Simulation summary

Calculations on the surface step CuCl* + H* → Cu* + HCl* on a Cu(111) surface with optB88-vdW//rev-vdW-DF2 (remark: the same calculation in rev-vdW-DF2 missed its lab check; only an estimate, as no saddle converged) yield an activation barrier from the separately adsorbed reactants of 1.15 eV. Calculations on polar orthorhombic (space group No. 29) Hf<sub>0.5</sub>Zr<sub>0.5</sub>O<sub>2</sub> co-substituted with Al (6.25% of cation sites) and Si (3.12% of cation sites) plus compensating O-site vacancies (1.56% of O sites) (no applied stress, one SQS realization with cell contents Zr<sub>15</sub>Hf<sub>14</sub>Al<sub>2</sub>SiO<sub>63</sub>) with r2SCAN (remark: not checked against measurements; the polar phase is strongly distorted) yield a lattice constant a of 5.272 Å, a lattice constant b of 5.001 Å and a lattice constant c of 5.055 Å. Calculations on Y<sub>2</sub>Al<sub>3</sub>Si<sub>2</sub> (C2/m, no. 12) (r2SCAN-optimized geometry with lattice parameters b < c < a) with r2SCAN + spin-orbit coupling + Boltzmann transport with a constant mean free path (remark: the same calculation in r2SCAN missed its lab check) yield an ordinary weak-field Hall coefficient at 295 K (negative if electron-like) (averaged over directions) of 4.88 ×10⁻¹⁰ m³/C. Calculations on Al-terminated Al<sub>3</sub>Ta(110) with one Ta atom 4.0 Å below the surface replaced by B (structural relaxation displaces boron from the site) with rev-vdW-DF2 (remark: this method missed its lab check on pure metals) yield a substitution energy (B taken from gaseous BH3 minus 3/2 H2, Ta returned to solid Ta) of 2.02 eV. Calculations on gaseous Rh(CO)2⁻ (singlet, anion of: dicarbonylrhodium) with ωB97X-D3(BJ) yield a Hirshfeld charge on the Rh atom of -0.20 e and a Hirshfeld charge on each carbonyl ligand of -0.40 e. Calculations on CH<sub>3</sub>NC(CH<sub>3</sub>)NCH<sub>2</sub> on the mixed aluminum/cobalt-terminated CoAl (110) surface with rev-vdW-DF2 yield a shortest bond from adsorbate C to surface Co of 2.01 Å, a shortest bond from adsorbate N to surface Al of 1.94 Å, a shortest bond from adsorbate N to surface Co of 2.00 Å, a longest C-N bond length within the adsorbate of 1.48 Å and a C-C bond length within the adsorbate of 1.51 Å. With ωB97M-V//ωB97X-D3(BJ), we obtain for the gas-phase reaction MoO2Br2 + Si(OH)(NH2)3 → MoO2(OSi(NH2)3)Br + HBr (second reactant: a molecular model of a silanol on nitride; surface modeled: silicon nitride) (remark: not checked against measurements; another of the model's groups binds in the highest saddle, which may lie too low) an activation enthalpy at 298 K (from separated reactants, singlet path) of -7.7 kJ/mol. With PBEsol, we obtain for the band of the rock of CH3 bonded to Si (mixed with the bend of OH bonded to Si; antisymmetric Si-C stretch of CH3 bonded to Si; the highest in wavenumber of 3 such; 11 modes per cell) on amorphous SiO<sub>2</sub> bearing 2.1 O-bound trimethylsilyl (TMS) groups and 2.1 OH per square nanometer (cell area 1.5 nm²) (remark: not checked against measurements; one small patch, and a learned potential made the glass) an infrared intensity (per cell, field normal to the surface) of 190 km/mol. With ωB97M-V without VV10//ωB97X-D3(BJ), we obtain for gaseous AlMeEt (name: ethyl(methyl)aluminium) a dipole moment of 0.32 D. With r2SCAN with HSE06 band edges, we obtain for Si on Li's site in ferroelectric LiTaO3 (R3c) (with the pure elements as reservoirs) (remark: not checked against measurements) a formation energy with Fermi level in mid gap of -1.79 eV and a most stable charge with Fermi level in mid gap of 3 e. Calculations on the coherent twin boundary with (111) as the twin plane in AlSb (F-43m, no. 216) (rotational twin, 3% compressive strain normal to the plane, including the work against the corresponding constant stress) with PBEsol on r2SCAN geometries yield a step in an electron's potential energy across the fault (going towards the cation face) of 0.008 eV. With LAK on r2SCAN geometries, we obtain for a Zn atom (bonded to 4 O at 1.93 to 2.18 Å) in non-crystalline InGaZnO<sub>4</sub> (quenched, defect-free, sample ID 1) (remark: such values missed their lab check; a learned potential made the glass) a quadrupole coupling C_Q of ⁶⁷Zn of 23.8 MHz. Calculations on the gas-phase dissociative electron attachment e⁻ + dmae → (CH3)2NCH2CH2 + O⁻ (parent molecule: 2-dimethylaminoethoxyl radical) with PBE0-D3(BJ)//ωB97X-D3(BJ) (remark: not checked against measurements) yield a thermochemical threshold energy at 0 K of 2.72 eV. Calculations on the reaction O-H* + HfCp(NMe2)3 → O-Hf(C5H5)(NMe2)2* + HNMe2 (HfCp(NMe2)3 = (cyclopentadienyl)tris(dimethylamido)hafnium) at a full inhibitor layer of ethanethiol (bound by EtSH + OH* → C2H5S* + H2O; 3.3 per nm²), less one molecule per cell, on a-HfO<sub>2</sub> (6.7 OH/nm²) (surface cell area 1.19 nm², p = 10 Pa) with transition-state theory on r2SCAN+rVV10 (remark: not checked against measurements; a lower path may exist; a spectator ligand has slipped on or left its metal; one patch of a glass that a learned potential made; with estimated vibrations) yield a log10 of the net rate per site in s⁻¹, ignoring competing reactions (150 °C) of -9.5, a log10 of the net rate per site in s⁻¹, ignoring competing reactions (250 °C) of -9.0 and a log10 of the net rate per site in s⁻¹, ignoring competing reactions (350 °C) of -8.7. With LAK on r2SCAN geometries, we obtain for an In atom (bonded to 6 O; 2.46 Å from the defect) at interstitial H (charge +1; as a hydroxyl; nearest metals In at 2.5 Å, Zn at 2.5 Å, Zn at 2.5 Å, Ga at 2.9 Å and In at 3.2 Å) in amorphous In-Ga-Zn oxide (In:Ga:Zn = 1:1:2) (remark: such values missed their lab check, which had only other elements; a learned potential made the glass) a quadrupole coupling C_Q of ¹¹⁵In of 256 MHz. Calculations on the reaction SiH3OC(CH3)(CHC(CH3)(O))* → acac* + SiH3* on Mo(321) (acac: acetylacetonate) with harmonic transition-state theory on r2SCAN+rVV10//rev-vdW-DF2 (remark: the same calculation in rev-vdW-DF2 missed its lab check on barriers; a lower, chelated state may have been missed; it probably has a faster way to split) yield a log10 of the forward rate constant in s⁻¹ (200 °C) of 11.2, a log10 of the forward rate constant in s⁻¹ (300 °C) of 11.5 and a log10 of the forward rate constant in s⁻¹ (400 °C) of 11.8. Calculations on B substituting for Si at the coincidence interface of Si-terminated NiSi2(111) with Ti-terminated TiN(111) (one impurity atom per 0.88 nm², near-coincidence match of 7:12 surface cells, in-plane rotation 10.9°, misfit accommodated by straining TiN -2.8% and -2.8%) with RPBE (remark: the same calculation in r2SCAN missed its lab check; an idealized interface, with no sites tried inside the TiN; the conductor would break within itself first) yield a Rice-Wang change in the work of separation per solute atom (negative if embrittling) (solute on the TiN fracture surface) of 0.63 eV. With rev-vdW-DF2, we obtain for Ru(CH3NC(CH3)NCH2)(Me-amd)(CO)2 adsorbed on Ru(10-15) (Me-amd: N,N'-dimethylacetamidinate) (remark: some starts fell apart, so it may be short-lived) a net Bader charge on the adsorbate of -1.40 e, a work function change on adsorption (one adsorbate per 1.69 nm²) of -1.12 eV and a highest harmonic wavenumber of the adsorbate of 3078 cm-1. Calculations on the aqueous conversion of [Pb(C2H3O2)(H2O)3]⁺ (square pyramidal, singlet, ligand bound by 2 carboxyl O) to [Pb(C2H3O2)(H2O)5]⁺ (pentagonal pyramidal, singlet, ligand bound by 1 carboxyl O) (balanced by liquid water; ligand, in any protonation state: acetate) with ωB97M-V/SMD//B3LYP-D4 with 12 explicit outer waters and a learned potential's vibrations (remark: not checked against measurements; unsure by about 10 kJ/mol) yield a standard Gibbs energy change at 25 °C of 18.0 kJ/mol. With PBEsol, we obtain for anatase TiO<sub>2</sub> co-doped with 1 Nd substituting for Ti and 1 interstitial H per 8 formula units (most stable configuration found, fully relaxed cell, P1 symmetry, ideal anatase axes with a ≤ b) (remark: not checked against measurements; the cell is polar, so this may be a frozen ferroelectric's response; includes local shifts around the defects) an ionic polarization from formal charges of 6.4 μC/cm². With ωB97M-V/SMD//B3LYP-D4, we obtain for the aqueous cleavage of the Sn-O bond of Sn(OH)3-OIn(OH)2(H2O) (a cluster model of an oxide of In, Ga, Zn or Sn, such as IGZO or ITO) by HCl (route starting with metal binding of the new group, in 1 M pre-associated etchant with 3 extra explicit solvent waters) (remark: this method missed its lab check; the metal has fewer neighbors than in many solids, so may react far more easily than its film; the metal may hold too few waters; ωB97M-V's barriers on metals are below measured ones; forms with a further bridge, which can be much lower, were left out) a Gibbs energy barrier at 25 °C (largest rise from the reactants or any minimum reached first) of 63.5 kJ/mol and a log10 of the Eyring rate per bond in s⁻¹ (25 °C, 1 mol/L of preassociated etchant) of 1.7. With LDA, we obtain for Pca2₁ ZrO<sub>2</sub> with 3.12% Mg on cation sites, compensated by vacancies on 1.56% of O sites (Zr<sub>31</sub>MgO<sub>63</sub> SQS (one configuration), (111) film strained biaxially by +2%, collective polarization reversal, o-t-o path) (remark: not checked against measurements) a switching barrier of 16.4 meV per formula unit, an energy of the reversed state relative to the start, with the dopants left in place of 4.7 meV per formula unit and a spontaneous polarization (half the charge switched along c) of 46.0 μC/cm². With PBEsol ΔSCF on r2SCAN+rVV10 geometries, we obtain for a C atom (bonded to 3 H and N; C-N 1.45 Å) of gaseous N,N'-dimethyl-2,4-pentanediimine (enamine) (Hnacnac) (single molecule in vacuum) a core-level C 1s binding energy (from the vacuum level, calibrated to one measured line) of 290.67 eV and a core-level C 1s binding-energy shift (relative to C bonded to 4 H in gaseous CH4) of -0.17 eV. With rev-vdW-DF2, we obtain for an ordered monolayer of the carboxylic acid C5H10O2 (R-COOH → RCOO* + H*, R = butyl, H* on a surface anion) on clean anatase TiO<sub>2</sub>(101) surface (Γ = 5.17 molecules nm⁻², 2/cell) (remark: this kind of calculation missed its lab check; such tilts were far too large; protons moved, so the layer isn't quite the equation's product) a mean tilt of the tails from the surface normal of 17 degrees. Calculations on gaseous SbCl2(SH) (name: dichloro(sulfanyl)antimony) with ωB97M-V//ωB97X-D3(BJ) yield a change in the cation's energy on relaxing from the neutral's geometry of -0.50 eV and a change in the anion's energy on relaxing from the neutral's geometry of -1.68 eV. With r2SCAN+rVV10, we obtain for a single Ru adatom on Rh(100) (remark: this method missed its lab check on metal adatoms; the program warned about an electronic state; functionals disagree on its spin) an adsorption energy from the free atom (negative if bound) of -5.469 eV. With r2SCAN with HSE06 band edges, we obtain for Ru<sub>i</sub> in B-Ta<sub>2</sub>O<sub>5</sub> (remark: a lower state may be missing; a further charge may be stable) a lowest stable charge of 0.00 e. Calculations on planar-constrained hexagonal h-Al<sub>0.83</sub>Sc<sub>0.17</sub>N with 8.33% of the cations replaced by Lu (no applied stress, one SQS realization with cell contents Al<sub>36</sub>Sc<sub>8</sub>Lu<sub>4</sub>N<sub>48</sub>) with r2SCAN+rVV10 yield an effective coordination number of Al of 4.5, a mean bond length of Al of 1.971 Å, an effective coordination number of Lu of 4.9, a mean bond length of Lu of 2.167 Å, an effective coordination number of Sc of 4.8 and a mean bond length of Sc of 2.104 Å. Calculations on the reactant complex of the gas-phase ligand exchange Ir(acac)(CO)2 + Al(C2H5)3 → Ir(C2H5)(CO)2 + Al(C2H5)2(acac) (singlet; acac: acetylacetonate) with r2SCAN-D4//ωB97X-D3(BJ) (remark: not checked against measurements) yield an enthalpy at 298 K relative to the separated reactants of -51.1 kJ/mol. Calculations on gaseous GeH2Ph (name: dihydrido(phenyl)germanium) with ωB97M-V//ωB97X-D3(BJ) (remark: not checked against measurements) yield a vertical ionization energy of 7.53 eV, an adiabatic ionization energy of 6.77 eV, a vertical electron affinity of 1.11 eV, an adiabatic electron affinity of 1.75 eV and an anion vertical detachment energy of 2.24 eV. Calculations on Fe<sub>Ga</sub>–V<sub>N</sub> in GaN (charge +1, spin 5/2, about Cs symmetry, nucleus: Ga with 4 N at 1.94 to 1.95 Å, 3.19 Å from the atom with the most spin, mean of 2 alike) with HSE06 (remark: the isotropic part lacks core polarization) yield an isotropic ⁶⁹Ga hyperfine coupling a of 8.11 MHz and an axial ⁶⁹Ga hyperfine coupling b (A∥ = a + 2b) of 1.24 MHz. Calculations on the gas-phase dissociative electron attachment e⁻ + SiI(NMe2)2 → SiI(NMe2)⁻ + NMe2 with PBE0-D3(BJ)//ωB97X-D3(BJ) (remark: not checked against measurements) yield a thermochemical threshold energy at 0 K of 1.29 eV.